Calculated properties

compound  symmetry  method  remark  E_f [eV per atom]
RhCrMo₂N  P4/mmm  MACE-MPA-0 (machine-learned potential)  -  -0.23
TaHfGe  I4/mmm  PBEsol  -  -0.62
Al₆CuPtCo  P4mm  MACE-MPA-0 (machine-learned potential)  -  -0.38
ZnNiFe₂P  P4/mmm  HSE06  not the ground state; doubtful: it includes the strain energy of another functional's geometry  0.17
Co5Ni3Pd2  Amm2  r2SCAN  doubtful: it includes the strain energy of another functional's geometry  0.06
ReTiS₄  P3̄m1  PET-OMat-S (machine-learned potential)  doubtful: it includes the strain energy of another functional's geometry  -0.71
ordered Mg₀.₅Zn₀.₅TaPt₂  R3̄m  r2SCAN  -  -0.60
BeHgCd₂Te₄  Cm  SCAN+rVV10  doubtful: it includes the strain energy of another functional's geometry  -0.32
La₄AsSe₂S  Fmmm  vdW-DF2  doubtful: it includes the strain energy of another functional's geometry  -1.96
Sr₆SSe₃Te₂  C2/m  PBEsol  -  -1.95
Zn2HgS2Te  Imm2  PBEsol  -  -0.47
Cd7HgSe7Te  P3m1  HSE06  doubtful: it includes the strain energy of another functional's geometry  -0.67